monoclinic intermetallic Ba8RhPt2Ag (space group P2/m) by r2SCAN -> mean Bader basin volume (Ba) 42.2 Å³, mean Bader basin volume (Rh) 48.0 Å³, mean Bader basin volume (Pt) 48.7 Å³, mean Bader basin volume (Ag) 53.7 Å³
tetragonal Ca2FeNi3P4 (calcium iron nickel phosphide) (space group P-4m2) by r2SCAN -> mean Bader basin volume (Ca) 12.2 Å³, mean Bader basin volume (Fe) 11.9 Å³, mean Bader basin volume (Ni) 12.5 Å³, mean Bader basin volume (P) 18.0 Å³
RbInTe (space group Cmcm) by r2SCAN+rVV10 -> mean Bader basin volume (Rb) 30.2 Å³, mean Bader basin volume (In) 31.4 Å³, mean Bader basin volume (Te) 53.9 Å³
monoclinic Ba2SrUO6 (barium strontium uranium oxide) (space group P21/c) by r2SCAN -> mean Bader basin volume (Ba) 24.6 Å³, mean Bader basin volume (Sr) 16.3 Å³, mean Bader basin volume (U) 14.0 Å³, mean Bader basin volume (O) 15.8 Å³
orthorhombic Cs5Cu3I2Cl6 (space group Cmcm) by r2SCAN+rVV10 -> mean Bader basin volume (Cs) 37.3 Å³, mean Bader basin volume (Cu) 15.5 Å³, mean Bader basin volume (I) 43.8 Å³, mean Bader basin volume (Cl) 32.3 Å³
orthorhombic Rb2VO2F3 (space group Pnma) by r2SCAN -> mean Bader basin volume (Rb) 24.1 Å³, mean Bader basin volume (V) 6.6 Å³, mean Bader basin volume (O) 16.3 Å³, mean Bader basin volume (F) 14.0 Å³
monoclinic In2GaSnSe6 (indium gallium tin selenide) (space group C2/c) by r2SCAN+rVV10 -> mean Bader basin volume (In) 19.4 Å³, mean Bader basin volume (Ga) 15.0 Å³, mean Bader basin volume (Sn) 22.5 Å³, mean Bader basin volume (Se) 32.7 Å³
monoclinic Cu2ZrSe3 (copper zirconium selenide) (space group P21/m) by r2SCAN+rVV10 -> mean Bader basin volume (Cu) 13.3 Å³, mean Bader basin volume (Zr) 13.6 Å³, mean Bader basin volume (Se) 29.9 Å³